Relaxed structures from a DFT study of these cases:
- a Si dangling bond (backed by three C) with As in place of the Si near the interface of nitrided SiO2 on the polar faces of 4H-SiC
- a Si dangling bond (backed by three C) near the interface of nitrided SiO2 on the polar faces of 4H-SiC

They can include metastable forms and reference structures, such as a clean host or a free molecule. Learned potentials proposed many of the starting structures, and made any amorphous part.

A periodic cell (AsC83H2N13O62Si121, charge +2), relaxed in HSE06:
282
Lattice="11.0972 0 0 -0.4268 11.089 0 -0.4669 -0.38 26.8402" pbc="T T T"
C 7.992 0.7 0.563
C 2.033 2.059 0.732
C 3.29 7.29 0.703
C 0.207 7.944 0.692
C 10.133 2.938 0.82
C 6.341 6.516 0.763
C 1.218 5.058 0.886
N 8.377 8.786 0.913
N 5.409 9.566 0.894
N 10.547 10.969 0.923
N 5.01 1.376 0.952
N 7.099 3.607 0.998
N 4.197 4.283 1
N 9.251 5.823 1.035
N 2.454 10.249 0.967
Si 9.733 1.134 1.321
Si 5.03 7.853 1.294
Si 1.994 8.549 1.341
Si 10.05 9.287 1.306
Si 7.107 10.008 1.267
Si 1.581 0.324 1.371
Si 6.686 1.901 1.364
Si 3.762 2.588 1.377
Si 0.769 3.33 1.438
Si 8.779 4.134 1.446
Si 5.846 4.777 1.449
Si 2.949 5.516 1.438
Si 8.049 7.076 1.415
Si 4.143 10.758 1.378
Si -0.157 6.248 1.479
C 9.687 1.133 3.23
C 4.996 7.773 3.215
C 1.995 8.496 3.244
C 10.129 9.238 3.225
C 7.132 10.029 3.202
C 1.581 0.378 3.266
C 6.714 1.856 3.26
C 3.716 2.591 3.277
C 0.75 3.333 3.31
C 8.835 4.087 3.318
C 5.859 4.828 3.32
C 2.885 5.564 3.311
C -0.117 6.287 3.335
C 7.981 7.057 3.295
C 4.145 10.733 3.269
Si 8.842 10.486 3.847
Si 6.28 0.14 3.882
Si 3.29 0.87 3.896
Si 0.303 1.604 3.889
Si 8.411 2.352 3.894
Si 5.43 3.088 3.902
Si 2.457 3.829 3.917
Si 10.551 4.56 3.926
Si 7.56 5.328 3.925
Si 4.586 6.063 3.908
Si 1.594 6.786 3.911
Si 9.693 7.538 3.907
Si 6.701 8.298 3.861
Si 3.712 9.005 3.865
Si 0.726 9.738 3.875
C 6.279 0.138 5.791
C 3.293 0.874 5.796
C 0.304 1.608 5.789
C 8.415 2.35 5.795
C 5.435 3.092 5.798
C 2.451 3.835 5.808
C 10.552 4.569 5.813
C 7.561 5.324 5.813
C 4.583 6.063 5.803
C 1.591 6.791 5.809
C 9.692 7.537 5.802
C 6.698 8.283 5.78
C 3.713 9.004 5.782
C 0.731 9.736 5.781
C 8.841 10.48 5.763
Si 1.585 0.371 6.391
Si 9.694 1.11 6.386
Si 6.71 1.86 6.408
Si 3.73 2.6 6.405
Si 0.74 3.335 6.404
Si 8.837 4.084 6.398
Si 5.855 4.822 6.41
Si 2.879 5.563 6.407
Si -0.124 6.303 6.402
Si 7.983 7.05 6.403
Si 4.997 7.784 6.403
Si 2.011 8.513 6.413
Si 10.123 9.259 6.4
Si 7.133 10 6.391
Si 4.143 10.731 6.401
C 1.588 0.367 8.281
C 9.694 1.106 8.278
C 6.709 1.864 8.312
C 3.736 2.605 8.294
C 0.74 3.339 8.298
C 8.83 4.089 8.284
C 5.85 4.819 8.312
C 2.882 5.563 8.3
C -0.129 6.311 8.292
C 7.986 7.045 8.316
C 4.995 7.779 8.314
C 2.009 8.513 8.326
C 10.126 9.263 8.306
C 7.131 9.998 8.304
C 4.14 10.731 8.311
Si -0.11 -0.101 8.923
Si 7.992 0.636 8.911
Si 4.998 1.37 8.929
Si 2.038 2.081 8.88
Si 10.099 2.84 8.858
Si 7.135 3.594 8.926
Si 4.146 4.326 8.938
Si 1.167 5.096 8.883
Si 9.275 5.802 8.911
Si 6.274 6.541 8.911
Si 3.288 7.279 8.934
Si 0.296 8.023 8.94
Si 8.423 8.776 8.906
Si 5.419 9.504 8.911
Si 2.431 10.239 8.943
C 2.048 2.071 10.749
C 10.088 2.839 10.715
C -0.104 -0.093 10.837
C 7.995 0.645 10.837
C 4.995 1.369 10.833
C 7.141 3.601 10.832
C 1.169 5.114 10.752
C 9.282 5.796 10.84
C 6.278 6.542 10.834
C 8.423 8.781 10.825
C 5.416 9.493 10.839
C 4.149 4.331 10.857
C 3.276 7.271 10.874
C 0.282 8.02 10.859
C 2.425 10.233 10.864
Si 0.736 3.339 11.14
Si 8 7.043 11.341
Si 9.724 1.151 11.429
Si 6.694 1.881 11.435
Si 8.868 4.056 11.435
Si 4.988 7.759 11.386
Si 7.129 10.008 11.356
Si 1.593 0.403 11.496
Si 3.703 2.603 11.457
Si 5.861 4.81 11.47
Si 2.845 5.533 11.489
Si -0.108 6.281 11.487
Si 1.981 8.507 11.481
Si 10.135 9.289 11.463
Si 4.131 10.74 11.451
C 0.733 3.338 12.867
C 9.733 1.179 13.33
C 6.688 1.886 13.306
C 8.03 7.035 13.285
C 7.117 10.043 13.343
C 4.134 10.72 13.347
C 3.688 2.619 13.37
C 8.908 4.048 13.36
C 5.904 4.828 13.393
C 2.823 5.507 13.428
C -0.128 6.256 13.445
C 1.967 8.486 13.366
C 10.118 9.318 13.378
C 1.591 0.422 13.489
C 4.944 7.716 13.46
As 6.705 8.266 13.727
Si 0.368 1.85 13.895
Si 8.41 2.354 13.932
Si 2.208 3.735 13.889
Si -0.367 4.384 13.91
Si 7.654 5.282 13.935
Si 3.641 9.028 13.945
Si 6.218 0.202 13.963
Si 3.325 0.904 14.009
Si 5.415 3.119 14.005
Si 9.727 7.6 13.977
Si 8.857 10.579 13.956
Si 4.536 5.9 14.085
Si 1.568 6.736 14.099
Si 0.726 9.754 14.074
C 0.738 3.302 15.187
O 7.936 5.503 15.523
O 3.639 0.97 15.623
O 8.388 2.187 15.564
O 3.476 8.939 15.556
O 8.521 10.735 15.563
N 6.29 0.414 15.688
O 4.546 5.66 15.709
N 9.459 7.813 15.664
N 5.375 3.103 15.757
N 0.728 9.421 15.803
N 1.629 6.796 15.863
Si 7.911 0.762 16.208
Si 5.043 1.47 16.311
H 0.725 3.268 16.274
Si 2.118 8.435 16.309
Si 8.978 6.344 16.444
O 10.349 5.466 16.66
Si -0.629 8.797 16.706
Si 5.017 4.485 16.768
Si 0.602 6.257 17.186
O 6.136 5.183 17.706
O 8.203 6.794 17.747
O 0.012 7.686 17.699
O 7.896 0.861 17.775
O 2.577 8.428 17.823
O 9.784 9.725 17.819
O 4.894 1.515 17.914
O 3.927 3.921 17.852
O 1.139 5.656 18.602
Si 6.871 6.355 18.55
O 5.944 7.67 18.704
O 0.26 0.677 18.844
Si 3.987 2.577 18.782
O 2.504 1.983 18.954
Si 10.008 10.486 19.235
Si 7.604 0.369 19.288
O 6.006 10.334 19.304
Si 2.448 8.859 19.367
O 2.045 10.421 19.354
Si 1.707 0.745 19.579
Si 5.518 8.839 19.754
O 8.552 10.804 19.768
O 7.448 5.804 19.935
Si 0.674 6.366 20.042
O 3.927 8.777 19.987
O 7.412 1.718 20.138
O 10.138 6.195 20.116
O 1.407 7.833 20.071
O 4.614 2.776 20.236
O -0.378 9.832 20.568
O 8.921 3.872 20.85
Si 8.808 5.497 20.765
O 1.425 0.87 21.176
O 6.207 8.466 21.15
Si 7.913 2.697 21.343
O 1.193 5.662 21.401
Si 5.126 2.606 21.762
Si 0.21 10.69 21.845
O 6.543 3.381 21.887
O 5.446 1.071 22.182
O 8.573 6.103 22.229
O 7.614 10.413 22.161
O 8.635 1.83 22.503
Si 6.616 9.204 22.514
O 10.525 0.067 22.777
O 3.989 3.118 22.765
O 1.26 9.922 22.807
Si 8.968 0.327 23.01
Si 1.297 5.775 23.01
O 5.337 9.813 23.277
O 7.352 8.145 23.433
O 1.84 4.363 23.538
Si 7.736 6.594 23.5
O 2.346 6.913 23.46
Si 5.289 0.233 23.559
O 6.402 5.699 23.688
O -0.09 6.111 23.753
O 3.729 0.21 23.887
Si 3.189 3.662 24.046
Si 2.036 10.357 24.17
O 8.616 0.011 24.574
O 4.587 7.315 24.7
O 6.14 0.867 24.804
O 4.198 4.682 24.789
Si 5.294 5.862 24.84
O 8.644 6.531 24.814
Si 2.992 7.522 24.799
O 2.556 9.051 24.938
O 1.514 0.136 25.141
O 2.651 2.541 25.082
Si 10.129 6.046 25.109
O -0.047 2.165 25.233
O 8.279 2.361 25.371
Si 7.605 0.864 25.522
O 9.983 4.471 25.495
Si 1.431 1.657 25.69
Si 9.74 2.911 25.838
O 2.542 6.713 26.143
O -0.294 7.136 26.145
O 6.111 5.868 26.228
H 0.789 4.683 26.637
